[transition-state theory on HSE06-D3(BJ)//r2SCAN+rVV10] non-crystalline HfO2 with 6.7 surface OH groups per square nanometer, reaction O-H* + Hf(NEtMe)4 → O-Hf(NEtMe)3* + HNEtMe (Hf(NEtMe)4 = tetrakis(ethylmethylamido)hafnium) at a full inhibitor layer of (dimethylamino)trimethylsilane (bound by SiMe3(NMe2) + H* → SiC3H9* + C2H7N; 2.5 per nm²), less one molecule per cell,, 1.19 nm² supercell, gas pressure 10 Pa (remark: not checked against measurements; crowded by its periodic images; from a constrained structure, not a true saddle; one patch of a glass that a learned potential made; the top may be a constrained point on the way into the layer; with estimated vibrations): log10 of the rate constant of the reaction from the adsorbed state in s⁻¹ (250 °C) = 1.7
[transition-state theory on rev-vdW-DF2//r2SCAN+rVV10] clean TiN(100), tricarbonyl(1,3-cyclohexadiene)ruthenium adsorbed on a full inhibitor layer of ethanol (bound by EtOH → C2H5O* + ½ H2; 6.7 per nm²), less one molecule per cell,, lateral cell area: 1.78 nm² (remark: not checked against measurements; with estimated vibrations): log10 of the rate constant of molecular desorption in s⁻¹ (150 °C) = 12.8
[rev-vdW-DF2//r2SCAN+rVV10] clean C54-TiSi2(001), H2 adsorbed on a full inhibitor layer of bis(dimethylamino)dimethylsilane (bound by SiMe2(NMe2)2 → SiC4H12N* + C2H6N*; 1.3 per nm²), lateral cell area: 1.57 nm² (remark: r2SCAN+rVV10 missed its lab check on layers' densities and losses; the slab has a lower form): molecular adsorption energy (negative if bound) = -0.27 eV
[RPBE//r2SCAN+rVV10] bare cobalt(0001), reaction C2H5O* + H2 → EtOH + H* at a full inhibitor layer of ethanol (bound by EtOH → C2H5O* + ½ H2; 5.4 per nm²), lateral cell area: 1.47 nm² (remark: r2SCAN+rVV10 missed its lab check on layers' densities and losses; a bond of the adsorbed molecule is much longer than in the gas): activation barrier (from the adsorbed state) = 0.42 eV
[transition-state theory on optB88-vdW//r2SCAN+rVV10] bare tungsten(110), reaction HfCp(NMe2)3 → C11H22HfN3* + H* (by C-H scission; HfCp(NMe2)3 = (cyclopentadienyl)tris(dimethylamido)hafnium) at a full inhibitor layer of octylphosphonic acid (bound by OctPO3H2 → PC8H18O3* + ½ H2; 5.4 per nm²), 1.48 nm² supercell, gas pressure 10 Pa (remark: not checked against measurements; a surface atom is drawn up, over an unknown barrier; from a constrained structure, not a true saddle; with estimated vibrations): log10 of the rate constant of the reaction from the adsorbed state in s⁻¹ (250 °C) = -98.4
[transition-state theory on rev-vdW-DF2//r2SCAN+rVV10] hydroxylated m-ZrO2(-111), bridging OH coverage 4.5 nm⁻², reaction MoCl5 → MoCl4* + Cl* at a full inhibitor layer of butanal (bound by butanal + H* → C4H9O*; 3.0 per nm²), less one molecule per cell,, 1.33 nm² supercell, gas pressure 10 Pa (remark: not checked against measurements; an unconfirmed saddle; in the adsorbed product the ligand only bridges to the surface; other bonds change too; the true top may be higher; with estimated vibrations): log10 of the net rate per site in s⁻¹, ignoring competing reactions (250 °C) = 4.1, log10 of the net rate per site in s⁻¹, ignoring competing reactions (400 °C) = 4.1, log10 of the net rate per site in s⁻¹, ignoring competing reactions (550 °C) = 2.9
[r2SCAN+rVV10] Ru(0001) at full monolayer H* coverage on fcc sites, reaction Hf(NEtMe)4 → Hf(NEtMe)3* + NEtMe* (Hf(NEtMe)4 = tetrakis(ethylmethylamido)hafnium), lateral cell area: 1.01 nm² (remark: not checked against measurements): reaction energy (from the separated reactants to the adsorbed products, with the surface annealed) = -0.75 eV
[optB88-vdW//r2SCAN+rVV10] bare Mo(110), reaction [C4H9S]* + AlCl3 → Cl* + [C4H9S]AlCl2* at a full inhibitor layer of butanethiol (bound by BuSH → C4H9S* + ½ H2; 5.9 per nm²), less one molecule per cell,, 1.54 nm² cell (remark: not checked against measurements; the top may be a constrained point on the way into the layer): transition-state energy (relative to the separated reactants) = -0.13 eV
[transition-state theory on optB88-vdW//r2SCAN+rVV10] amorphous MoO3 with 4.1 OH per nm² (a model of molybdenum's native oxide), tricarbonyl(trimethylenemethane)ruthenium adsorbed on a full inhibitor layer of aniline (bound by aniline + OH* → C6H6N* + H2O; 2.7 per nm²), less one molecule per cell,, 1.46 nm² cell, gas at 10 Pa (remark: not checked against measurements; one patch of a glass that a learned potential made; with estimated vibrations): log10 of the equilibrium fractional coverage by the intact molecule, ignoring reactions (250 °C) = -2.8
[transition-state theory on r2SCAN+rVV10] bare NiSi(010), in the setting Pnma, whose b is the shortest axis, MoO2Cl2 adsorbed on a full inhibitor layer of aniline (bound by aniline → C6H6N* + H*; 2.7 per nm²), less one molecule per cell,, 1.13 nm² cell, gas at 10 Pa (remark: not checked against measurements; the slab has a lower form; with estimated vibrations): log10 of the equilibrium fractional coverage by the intact molecule, ignoring reactions (400 °C) = 0.0
[transition-state theory on HSE06-D3(BJ)//r2SCAN+rVV10] non-crystalline Al2O3 with 7.2 surface OH groups per square nanometer, reaction O-[C5H10F3Si]* + MoCl5 → O-MoCl4* + [C5H10F3Si]Cl at a full inhibitor layer of (dimethylamino)dimethyl(3,3,3-trifluoropropyl)silane (bound by SiMe2(C2H4CF3)(NMe2) + H* → SiC5H10F3* + C2H7N; 1.8 per nm²), 1.11 nm² supercell, gas pressure 10 Pa (remark: not checked against measurements; a higher saddle may lie on the way; an unconfirmed saddle; one patch of a glass that a learned potential made; other bonds change too; the slab has a lower form; with estimated vibrations): log10 of the net rate per site in s⁻¹, ignoring competing reactions (250 °C) = -6.2, log10 of the net rate per site in s⁻¹, ignoring competing reactions (550 °C) = -4.9
[transition-state theory on r2SCAN+rVV10] 4H-SiC(0001) surface with one OH group bonded to each topmost Si, reaction O-H* + Mo(PhEt)2 → O-Mo(PhEt)(PhEt·H)* (Mo(PhEt)2 = bis(ethylbenzene)molybdenum), 0.98 nm² supercell, gas pressure 10 Pa (remark: this method missed its lab check on sticking probabilities; a lower path may exist; an electron probably moves on adsorption; crowded by its periodic images; on the hexagonally stacked one of this polytype's two terraces; with estimated vibrations): log10 of the prefactor of the reaction from the adsorbed state in s⁻¹ (250 °C) = 13.4, log10 of the rate constant of the reaction from the adsorbed state in s⁻¹ (250 °C) = -10.1
[r2SCAN+rVV10] wurtzite CoO(0001) with 5.7 bridging OH per nm² (a model of cobalt's native oxide), carrying the product of O-H* + Mo(NtBu)2(NMe2)2 → O-Mo(NtBu)2(NMe2)* + HNMe2, reaction Mo(NtBu)2(NMe2)* + H2 → MoH(NtBu)2* + HNMe2, 1.40 nm² cell (remark: the reference surface relaxed to a lower form): H-N distance at the transition state (a bond that the reaction forms) = 1.43 Å, Mo-H distance at the transition state (a bond that the reaction forms) = 1.89 Å, H-H distance at the transition state (a bond that the reaction breaks) = 0.95 Å, Co-N distance at the transition state (a bond that the reaction breaks) = 2.16 Å, Mo-N distance at the transition state (a bond that the reaction breaks) = 2.47 Å, lower bound on the transition state's imaginary frequency = 871 cm-1
[transition-state theory on rev-vdW-DF2//r2SCAN+rVV10] bare copper(111), reaction Ru(EtCp)2 → C14H17Ru* + H* (by C-H scission; Ru(EtCp)2 = bis(ethylcyclopentadienyl)ruthenium) at a full inhibitor layer of butyl(dimethylamino)dimethylsilane (bound by SiMe2(nBu)(NMe2) → SiC8H20N* + ½ H2; 1.3 per nm²), 1.48 nm² supercell, gas pressure 10 Pa (remark: not checked against measurements; an unconfirmed saddle; assumes that the H is carried off; with estimated vibrations): log10 of the net rate per site in s⁻¹, ignoring competing reactions (150 °C) = -12.9, log10 of the net rate per site in s⁻¹, ignoring competing reactions (250 °C) = -10.6, log10 of the net rate per site in s⁻¹, ignoring competing reactions (350 °C) = -8.9
[transition-state theory on rev-vdW-DF2//r2SCAN+rVV10] non-crystalline Ta2O5 with 4.7 surface OH groups per square nanometer, bis(cyclopentadienyl)dihydridomolybdenum adsorbed, lateral cell area: 1.27 nm² (remark: not checked against measurements; one patch of a glass that a learned potential made; the slab has a lower form): Arrhenius activation energy of molecular desorption (250 °C) = 1.00 eV, log10 of the rate constant of molecular desorption in s⁻¹ (150 °C) = 5.8, log10 of the rate constant of molecular desorption in s⁻¹ (250 °C) = 8.1, log10 of the rate constant of molecular desorption in s⁻¹ (350 °C) = 9.6, log10 of the rate constant of molecular desorption in s⁻¹ (450 °C) = 10.7
[transition-state theory on r2SCAN+rVV10] bare iridium(111), tricarbonyl(trimethylenemethane)ruthenium adsorbed on a full inhibitor layer of aniline (bound by aniline → aniline*; 1.3 per nm²), less one molecule per cell,, lateral cell area: 1.59 nm² (remark: not checked against measurements; with estimated vibrations): Arrhenius activation energy of molecular desorption (250 °C) = 3.48 eV, log10 of the prefactor of molecular desorption in s⁻¹ (250 °C) = 18.9, log10 of the rate constant of molecular desorption in s⁻¹ (150 °C) = -22.6, log10 of the rate constant of molecular desorption in s⁻¹ (250 °C) = -14.6, log10 of the rate constant of molecular desorption in s⁻¹ (350 °C) = -9.3
[rev-vdW-DF2//r2SCAN+rVV10] Si0.5Ge0.5(100), with OH on each dimer's Si and H on its Ge, on alternate sides of the row, reaction O-H* + MoCl5 → O-MoCl4* + HCl at a full inhibitor layer of (dimethylamino)trimethylsilane (bound by SiMe3(NMe2) + H* → SiC3H9* + C2H7N; 3.3 per nm²), less one molecule per cell,, 1.22 nm² cell (remark: not checked against measurements; an electron may have moved between the precursor and the surface; one random arrangement of the alloy): transition-state energy (relative to the separated reactants) = -0.04 eV, activation barrier (from the adsorbed state) = 0.96 eV, shift of the transition-state energy by the inhibitor (inhibited less uninhibited surface, each at its best site) = 0.76 eV
[transition-state theory on optB88-vdW//r2SCAN+rVV10] Si(100)-(2×1), with one NH2 and one H on each dimer, and every NH2 on the same side of the row, MoO2Cl2 adsorbed on a full inhibitor layer of butanethiol (bound by BuSH + NH2* → C4H9S* + NH3; 3.4 per nm²), less one molecule per cell,, 1.18 nm² cell (remark: not checked against measurements; with estimated vibrations): Arrhenius activation energy of molecular desorption (400 °C) = 1.21 eV, log10 of the rate constant of molecular desorption in s⁻¹ (250 °C) = 4.5, log10 of the rate constant of molecular desorption in s⁻¹ (400 °C) = 7.1, log10 of the rate constant of molecular desorption in s⁻¹ (550 °C) = 8.7
[transition-state theory on optB88-vdW//r2SCAN+rVV10] bare platinum(111), reaction C5H4N* + H2 → pyridine + H* at a full inhibitor layer of pyridine (bound by pyridine → C5H4N* + ½ H2; 4.2 per nm²), 1.67 nm² supercell, gas pressure 10 Pa (remark: r2SCAN+rVV10 missed its lab check on layers' densities and losses): Arrhenius activation energy of the reaction from the adsorbed state (250 °C) = 0.54 eV, log10 of the rate constant of the reaction from the adsorbed state in s⁻¹ (250 °C) = 5.7, log10 of the reverse rate constant in s⁻¹ (250 °C) = 6.1, Arrhenius activation energy of desorption of the gaseous product (250 °C) = 0.93 eV, log10 of the rate constant of desorption of the gaseous product in s⁻¹ (250 °C) = 8.2, log10 of the reaction probability per collision (250 °C) = -7.2
[optB88-vdW//r2SCAN+rVV10] clean c-TaN(100), distorted, reaction Hf(NMe2)4 → Hf(NMe2)3* + NMe2* (Hf(NMe2)4 = tetrakis(dimethylamido)hafnium), lateral cell area: 1.54 nm² (remark: r2SCAN+rVV10 missed its lab check on barriers; a structure isn't fully relaxed; its electronic state is in doubt; the ideal slab's distortion is peculiar to this cell): transition-state energy (relative to the separated reactants) = -2.84 eV
[HSE06-D3(BJ)//r2SCAN+rVV10] β-Si3N4(0001) with 6.0 OH and 6.0 NH per nm², carrying the product of Ru(chd)(CO)3 → Ru(chd)(CO)2* + CO, reaction Ru(chd)(CO)2* + H2 → Ru(chd)(CO)(H2)* + CO, lateral cell area: 1.50 nm² (remark: not checked against measurements; the reference surface relaxed to a lower form; the slab has a lower form): activation barrier (from the adsorbed state) = 1.50 eV, transition-state energy (relative to the separated reactants) = 1.41 eV, largest barrier from a minimum on the path itself = 1.75 eV, reaction energy (from the separated reactants to the adsorbed products) = 1.12 eV, reaction energy (from the separated reactants to the separated products) = 1.19 eV, desorption energy of the gaseous product = 0.07 eV
[transition-state theory on HSE06-D3(BJ)//r2SCAN+rVV10] non-crystalline SiO2 with 4.1 surface OH groups per square nanometer, reaction O-H* + HfCl4 → O-HfCl3* + HCl at a full inhibitor layer of (dimethylamino)dimethyl(3,3,3-trifluoropropyl)silane (bound by SiMe2(C2H4CF3)(NMe2) + H* → SiC5H10F3* + C2H7N; 2.1 per nm²), less one molecule per cell,, 1.45 nm² supercell, gas pressure 10 Pa (remark: not checked against measurements; one patch of a glass that a learned potential made; the slab has a lower form; with estimated vibrations): log10 of the net rate per site in s⁻¹, ignoring competing reactions (150 °C) = 3.9, log10 of the net rate per site in s⁻¹, ignoring competing reactions (250 °C) = 3.2, log10 of the net rate per site in s⁻¹, ignoring competing reactions (350 °C) = 2.6
[transition-state theory on ωB97M-V//r2SCAN+rVV10] amorphous TiO2 with 4.1 OH per nm², carrying the product of O-H* + MoO2(acac)2 → O-MoO2(acac)* + Hacac, reaction MoO2(acac)* + H2 → MoHO2* + Hacac, 1.46 nm² cell, gas at 10 Pa (remark: not checked against measurements; a higher saddle may lie on the way; one patch of a glass that a learned potential made; the precursor's own reaction is doubtful): Arrhenius activation energy of the reaction from the adsorbed state (250 °C) = 1.74 eV, log10 of the rate constant of the reaction from the adsorbed state in s⁻¹ (250 °C) = -5.0, log10 of the reverse rate constant in s⁻¹ (250 °C) = 3.9, log10 of the reaction probability per collision (250 °C) = -18.1
[HSE06-D3(BJ)//r2SCAN+rVV10] rutile SnO2(110) with 4.7 nm⁻² terminal OH and 4.7 nm⁻² bridging OH, reaction O-H* + Ru(EtCp)2 → O-Ru(EtCp)* + EtCpH (Ru(EtCp)2 = bis(ethylcyclopentadienyl)ruthenium), lateral cell area: 1.29 nm² (remark: r2SCAN+rVV10 missed its lab check on barriers; sensitive to the slab's thickness): transition-state energy (relative to the separated reactants) = 1.58 eV
[transition-state theory on optB88-vdW//r2SCAN+rVV10 (no better than guessing on published processes)] Si(100)-(2×1), with one NH2 and one H on each dimer, and every NH2 on the same side of the row versus amorphous SiO2 with 4.1 OH per nm², initial uptake of RuO4 with no inhibitor, precursor partial pressure 10 Pa (remark: r2SCAN+rVV10 missed its lab check on sticking probabilities; first steps on ideal surfaces, not a film's selectivity; one patch of a glass that a learned potential made; the limits are for a further step that takes 1 s or no time; the slab has a lower form; this approach missed its lab check on selectivity): lower limit of log10 of the uptake rate on nitrided Si over that on SiO2 (150 °C) = 10.1, lower limit of log10 of the uptake rate on nitrided Si over that on SiO2 (250 °C) = 9.0, lower limit of log10 of the uptake rate on nitrided Si over that on SiO2 (350 °C) = 8.2, upper limit of log10 of the uptake rate on nitrided Si over that on SiO2 (150 °C) = 22.2, upper limit of log10 of the uptake rate on nitrided Si over that on SiO2 (250 °C) = 21.1, upper limit of log10 of the uptake rate on nitrided Si over that on SiO2 (350 °C) = 20.3
[transition-state theory on optB88-vdW//r2SCAN+rVV10] pristine W-terminated WC(0001) surface, MoCl5 adsorbed on a full inhibitor layer of (dimethylamino)trimethylsilane (bound by SiMe3(NMe2) → SiC4H12N* + CH3*; 1.1 per nm²), 0.88 nm² supercell, gas pressure 10 Pa (remark: not checked against measurements; with estimated vibrations): log10 of the equilibrium fractional coverage by the intact molecule, ignoring reactions (400 °C) = 0.0